DFT results

Within LDA, monoclinic In3Bi3TeSe5 (space group Cm, monoclinic) (remark: doubtful: it includes the strain energy of another functional's geometry) is found to have a mixing enthalpy with respect to R3m InBiTe2 and R3m InBiSe2 of 8.788 meV atom⁻¹.

In3Bi3Te2Se4 (space group P1) was studied in LDA (remark: doubtful: it includes the strain energy of another functional's geometry), where its mixing enthalpy with respect to R3m InBiTe2 and R3m InBiSe2 equals 12.91 meV atom⁻¹.

monoclinic In3Bi3Te5Se (space group Cm, monoclinic) was studied in B3PW91 (remark: doubtful: it includes the strain energy of another functional's geometry), where its mixing enthalpy with respect to R3m InBiTe2 and R3m InBiSe2 equals 7.906 meV atom⁻¹.